When an arsenic substitutional on tellurium complexed with the hydrogen interstitial in sphalerite-type CdTe (charge 0, atom: Cd with 1 As at 2.62 Å and 3 Te at 2.86 to 2.87 Å, 2.6 Å from the defect) is calculated with HSE06 ΔSCF on r2SCAN geometries (remark: such values missed their lab check, which had only other elements), the Cd 3d core-level binding energy shift from the defect-free crystal is -0.19 eV. We ran r2SCAN ΔSCF on a cadmium substitutional on gallium complexed with a tellurium substitutional on phosphorus in zinc-blende GaP (space group F-43m) (charge 0, atom: Cd with 3 P at 2.46 Å and 1 Te at 2.78 Å, part of the defect) (remark: such values missed their lab check, which had only other elements; one k-point can split like atoms by about 0.3 eV) and found that its Cd 3d BE shift referenced to the cadmium-on-gallium defect with charge -1 is 0.55 eV, its initial-state term of ΔEB(Cd 3d) (reference: Cd on the Ga site, defect charge -1) is 0.52 eV and its final-state relaxation contribution to the Cd 3d BE shift (reference: Cd on the Ga sublattice at charge -1) is 0.03 eV.